Compound; Space group; System; Theory; Remark; Highest Γ-point phonon frequency [cm^-1]
ScInAl2N4; R-3m, no. 166; -; r2SCAN; without LO-TO splitting; 744
L12 Mn3Ge; Pm-3m; +2.4% uniaxial strain along [001]; r2SCAN; without LO-TO splitting; 264
Cu3Al3SiSe8; P-4; -; r2SCAN; without LO-TO splitting; 428
La3Ga2; I4/mmm, no. 139; -; PBEsol; without LO-TO splitting; 132